Relaxed structures from a DFT study of the aqueous equilibrium [TeO(OH)2(H2O)2] + H4SiO4 ⇌ [Te(H3SiO4)(OH)3(H2O)] + H2O; ligand, in any protonation state: silicate

They can include metastable forms and fragments. Learned potentials proposed many of the starting structures.

A dissolved species (6 H, 7 O, 1 Si and 1 Te atoms, singlet), relaxed in B3LYP-D4 in a continuum of water:
15
pbc="F F F"
Te 1.373 -1.047 1.109
O -0.291 2.109 -0.933
Si -0.973 1.277 0.309
O 0.076 0.597 1.322
O -1.892 2.336 1.151
O -1.865 0.008 -0.279
O -0.157 -2.074 0.438
O 2.508 -2.633 0.521
O 1.822 -0.112 -0.574
H -2.498 2.925 0.678
H -2.331 0.089 -1.125
H 0.44 1.651 -1.381
H 2.24 -3.011 -0.335
H -0.899 -1.468 0.194
H 2.447 -0.648 -1.095

A dissolved species (8 H, 8 O, 1 Si and 1 Te atoms, singlet), relaxed in B3LYP-D4 in a continuum of water:
18
pbc="F F F"
Te 0.988 -0.524 -0.745
O -0.95 -0.021 -0.906
Si -1.981 0.452 0.27
O -3.536 0.092 -0.068
O -1.755 2.084 0.367
O -1.634 -0.32 1.665
O 1.015 2.167 -0.131
O 0.961 -0.794 1.087
O 3.254 -1.831 -0.75
O 0.381 -2.346 -1.309
H -2.232 2.595 1.039
H -0.674 -0.583 1.689
H -4.022 0.642 -0.702
H 1.159 -2.893 -1.517
H 3.432 -2.142 0.154
H 0.089 2.373 0.119
H 3.982 -1.219 -0.951
H 1.523 2.268 0.689

A dissolved species (4 H, 6 O, 1 Si and 1 Te atoms, singlet), relaxed in B3LYP-D4 in a continuum of water:
12
pbc="F F F"
Te 0.162 2.331 0.7
O 0.77 -0.747 -0.928
Si -0.206 -0.836 0.393
O 0.298 0.442 1.304
O -0.087 -2.238 1.203
O -1.788 -0.686 0.02
O 1.509 2.092 -0.724
O -1.393 2.135 -0.263
H -2.018 0.242 -0.203
H 0.781 -2.646 1.34
H 1.392 1.206 -1.137
H 0.58 -1.295 -1.705

A dissolved species (4 H, 6 O, 1 Si and 1 Te atoms, singlet), relaxed in B3LYP-D4 in a continuum of water:
12
pbc="F F F"
Te 0.701 -1.467 -0.608
O -0.336 2.195 0.677
Si -0.162 1.211 -0.614
O -0.881 -0.29 -0.339
O 1.309 0.608 -0.936
O -0.809 2.003 -1.881
O -0.374 -2.986 0.151
O 1.575 -1.163 1.125
H -0.068 1.868 1.55
H -1.483 2.684 -1.73
H -0.927 -2.72 0.908
H 1.455 -1.943 1.699

A dissolved species with 12 outer waters (30 H, 19 O, 1 Si and 1 Te atoms, singlet), relaxed in B3LYP-D4 in a continuum of water:
51
pbc="F F F"
Te 0.682 -0.339 1.959
O -1.59 1.432 -1.023
Si -1.958 1.371 0.58
O -0.66 1.213 1.534
O -2.786 2.726 0.943
O -2.92 0.061 0.88
O -0.795 -1.597 1.592
O 1.803 -2.077 2.023
O 1.171 -0.076 0.068
H -2.366 3.598 0.718
H -3.276 -0.471 0.108
H -1.31 0.604 -1.494
H 1.456 -2.772 1.42
H -1.638 -1.112 1.424
H 1.926 -0.64 -0.253
O -3.531 -1.469 -1.186
H -2.698 -1.336 -1.699
H -4.242 -1.173 -1.773
O 2.156 2.405 -0.647
H 1.43 2.894 -1.094
H 1.736 1.571 -0.335
O -3.398 -0.296 3.609
H -3.85 -1.133 3.796
H -3.367 -0.235 2.629
O -1.521 5.009 0.221
H -1.001 4.66 -0.542
H -2.122 5.667 -0.162
O 4.385 -1.906 1.238
H 3.465 -1.986 1.606
H 4.793 -2.774 1.374
O -0.127 3.627 -1.728
H -0.195 3.868 -2.664
H -0.679 2.814 -1.616
O -0.736 -0.316 4.36
H -1.694 -0.353 4.113
H -0.556 -1.168 4.786
O 1.021 -2.535 -2.154
H 1.883 -2.13 -1.887
H 1.206 -3.067 -2.943
O 4.072 1.127 -2.107
H 3.375 1.677 -1.664
H 3.919 1.238 -3.057
O 3.241 -1.32 -1.171
H 3.795 -1.575 -0.394
H 3.618 -0.483 -1.54
O 0.291 -3.769 0.24
H 0.539 -3.412 -0.642
H -0.311 -3.091 0.609
O -1.115 -0.845 -2.399
H -0.324 -1.435 -2.306
H -1.196 -0.669 -3.349

A dissolved species with 12 outer waters (32 H, 20 O, 1 Si and 1 Te atoms, singlet), relaxed in B3LYP-D4 in a continuum of water:
54
pbc="F F F"
Te 2.158 0.021 -1.023
O 0.483 0.33 -2.102
Si -1.019 0.697 -1.569
O -2.101 0.205 -2.668
O -1.037 2.312 -1.307
O -1.249 -0.134 -0.152
O 1.719 2.799 -0.797
O 1.229 0.029 0.626
O 4.124 -0.791 0.413
O 2.021 -1.922 -1.348
H -1.803 2.744 -0.833
H -0.381 -0.118 0.361
H -3.044 0.536 -2.619
H 1.12 -2.277 -1.059
H 3.679 -1.321 1.108
H 0.75 2.823 -0.946
H 4.418 0.035 0.881
H 1.82 2.853 0.176
O -3.1 3.473 -0.092
H -3.787 2.785 0.087
H -2.864 3.829 0.777
O 4.725 1.56 1.644
H 5.18 1.47 2.495
H 3.807 1.851 1.868
O 2.078 2.198 1.929
H 1.589 2.417 2.735
H 1.681 1.357 1.567
O 3.136 0.127 -3.792
H 4.094 0.224 -3.692
H 2.999 -0.829 -3.989
O -4.616 1.028 -2.467
H -4.77 1.16 -1.5
H -4.75 1.902 -2.865
O 2.164 -1.844 2.255
H 1.759 -1.112 1.706
H 2.287 -1.466 3.139
O 2.493 -2.555 -3.96
H 2.318 -2.445 -2.993
H 3.236 -3.175 -4.015
O -3.179 -0.178 1.723
H -2.898 0.461 2.397
H -2.471 -0.138 1.028
O -4.871 1.399 0.241
H -4.37 0.768 0.817
H -5.743 1.507 0.649
O -2.396 -2.585 2.952
H -2.428 -2.416 3.906
H -2.697 -1.744 2.535
O -0.364 -2.861 -0.613
H -0.863 -2.029 -0.499
H -0.237 -3.189 0.315
O 0.007 -3.594 1.984
H -0.795 -3.188 2.39
H 0.755 -2.989 2.194
